Within r2SCAN+U+rVV10, cubic Cu6CrO8 (Fm-3m) is found to have a bulk modulus B_0 of 159 GPa.

Within r²SCAN, tetragonal BaLa2PtO5 (P4/mbm) is found to have a bulk modulus B_0 of 125 GPa.

tetragonal Zr4CuGe (I422) was studied in r²SCAN, where its bulk modulus B_0 equals 117 GPa.

Within r²SCAN, hexagonal Mg2SnN (P63/mmc) is found to have a bulk modulus B_0 of 73 GPa.

double perovskite Ba2MnWO6 (Fm-3m) was studied in r2SCAN+U, where its bulk modulus B_0 equals 135 GPa.

Within r2SCAN+U, double perovskite NiMnIn2O6 is found to have a bulk modulus B_0 of 194 GPa.

Within r2SCAN+D4, monoclinic 2,4,6-trichloro-1,3,5-triazine (C2/c) is found to have a bulk modulus B_0 of 11 GPa.

Within r²SCAN, orthorhombic ordered Ta0.5Nb1.5Ni (Fmm2) is found to have a bulk modulus B_0 of 210 GPa.

orthorhombic NaCuTiS3 (Pnma) was studied in r²SCAN, where its bulk modulus B_0 equals 47 GPa.

CuInSnSe4 (I-4) was studied in r2SCAN+rVV10, where its bulk modulus B_0 equals 37 GPa.

Within r2SCAN+rVV10, Al6Ge5 (R-3c) is found to have a bulk modulus B_0 of 76 GPa.

Within r²SCAN, Ruddlesden–Popper Sr4V3O10 is found to have a bulk modulus B_0 of 169 GPa.

Within r²SCAN, SrB2O4 (Pbcn) is found to have a bulk modulus B_0 of 76 GPa.

Co20Al3B6 (Fm-3m) was studied in r²SCAN, where its bulk modulus B_0 equals 213 GPa.

Within r²SCAN, rhombohedral Sc2SiTe (R-3m) is found to have a bulk modulus B_0 of 72 GPa.

monoclinic Al4GeO8 (C2/m) was studied in r²SCAN, where its bulk modulus B_0 equals 193 GPa.